compound, case, theory, remark, result
bare (111) slab of bixbyite-phase In2O3, "surface In atom (bonded to 5 O, and to F of the adsorbate; 0.8 Å below the adsorbate-free surface's top heavy atom; one of 2 alike) beside reacted XeF2 (split into FXe (on O) and F (on In)), θ = 0.56 nm⁻²", HSE06 ΔSCF on r2SCAN+rVV10 geometries, "its lab check passed, but had no case like this; its calibration, in a metal, may not carry over; other products may be lower", "In 3d5/2 core-level binding energy (CLBE, from the surface's pre-adsorption vacuum level, aligned to one measured peak) 449.55 eV"
adsorbate-free Cu(111), "In atom (bonded to 3 C, and to 3 Cu of the surface) of intact adsorbed InCp, θ = 1.14 nm⁻²", r2SCAN ΔSCF on r2SCAN+rVV10 geometries, "its lab check passed, but had no case like this; its calibration, in a metal, may not carry over", "In 3d5/2 core-level binding energy (CLBE, Fermi-level reference, aligned to one measured peak) 444.34 eV"
bare InP(110), "surface In atom (bonded to 3 P, and to N of the adsorbate; 0.3 Å below the adsorbate-free surface's top heavy atom) beside intact adsorbed SiMe3(NHSiMe3), coverage 0.68 per nm²", r2SCAN ΔSCF on r2SCAN+rVV10 geometries, "its lab check passed, but had no case like this; its calibration, in a metal, may not carry over", "In 3d5/2 core-level binding energy (CLBE, from the surface's pre-adsorption vacuum level, aligned to one measured peak) 449.36 eV"
InAs(110) (clean surface), "surface In atom (bonded to 3 As, and to F of the adsorbate; 0.4 Å below the adsorbate-free surface's top heavy atom) beside the adsorbed product of the step WF6 → WF5* + F*, θ = 0.64 nm⁻²", HSE06 ΔSCF on r2SCAN+rVV10 geometries, "its lab check passed, but had no case like this; its calibration, in a metal, may not carry over; the product may have lower forms", "In 3d5/2 core-level binding energy (CLBE, from the surface's pre-adsorption vacuum level, aligned to one measured peak) 448.95 eV"